First-principles data

Compound  Space group  Case  Theory  Remark  Calculated VBM–CBM gap [eV]  experimental value
hexagonal tungsten disilicide  P6_222  (10-10) plane strained biaxially by -1%  r2SCAN+D3(BJ)  doubtful: the gap is so narrow that the bands may be crossed or inverted  0.08  WSi2 (hexagonal, P6222): band gap 0.4 eV (film, from temperature dependence of resistivity, resistivity versus temperature)
Ca2SSe  P4/mmm  -  PBEsol  -  1.99  -
Lu2PdAg  P4/mmm  uniaxial ε_[110] = +1.5%, ε⊥ = 0  LDA  -  0.00  -
Al2BPAs2  P3m1  (0001) plane strained biaxially by +0.5%  rSCAN  -  0.58  -
Fr6H2BrCl3  Cm  -  HSE06  -  3.55  -
Ga4Al2As5Sb  P3m1  -  HLE17  doubtful: the gap is so narrow that the bands may be crossed or inverted  0.13  -
Pb4P2IBr  P2/m  on the lattice of Ba4P2IBr  LC-ωPBE  -  4.09  -
MgLa2SiO6  I4/m  +2.4% biaxial strain in the (001) plane, other dimensions held  r2SCAN+D3(BJ)-ATM  -  4.11  -
La2OS2  P4/nmm  -  LDA  -  0.00  -
MgHg2Zn2S5  Imm2  -  HSE06  -  1.70  -
half-Heusler VCoSn  -  -  DD-RSH-CAM  -  0.87  -
ZnCdC2N4  R-3m  2/2 superlattice  PBEsol  -  2.13  -